Simulation summary

Crystal; Space group; Method; Colour CIELAB (L*); Colour CIELAB (a*); Colour CIELAB (b*); Colour CIELAB (C*)
Sc2Pd3Ag3; P63/mmc; r2SCAN meta-GGA; 81; -2; 3; 3
NiCu4Zn4; I4/mmm; r2SCAN meta-GGA; 86; 2; 8; 8
Zr5Bi3P; P63/mcm; r2SCAN meta-GGA; 78; -1; 4; 4
YRuRh2B; P4/mmm; r2SCAN meta-GGA; 76; -1; -7; 7
W2Mo3Si3; Ibam; r2SCAN meta-GGA; 78; 3; -2; 3
Sr2CaNi7B2; R-3m; r2SCAN meta-GGA; 77; 0.00; 6; 6
La3Pt4Ge2; C2/m; r2SCAN meta-GGA; 73; 10; 6; 12
La2Ni4Ge3As; P4mm; r2SCAN meta-GGA; 72; 2; 5; 6
La2Pt8Si; Amm2; r2SCAN meta-GGA; 81; 2; 4; 5
Ag2Au2Zn3; C2/m; r2SCAN meta-GGA; 90; 0.00; 2; 2
HfTiMn; Imma; r2SCAN meta-GGA; 80; -4; 6; 7
Ag6ZnSn; Amm2; r2SCAN meta-GGA; 91; 0.00; 3; 3
CaY2ScSe4; P2/m; r2SCAN meta-GGA; 59; 33; 47; 58
Ti8Au2C3N3; P-3m1; r2SCAN meta-GGA; 78; 0.00; 9; 9
Y3ZnS2; Immm; r2SCAN meta-GGA; 73; -2; 6; 7
TiPd12Sn3; P4/mmm; r2SCAN meta-GGA; 85; -2; 5; 5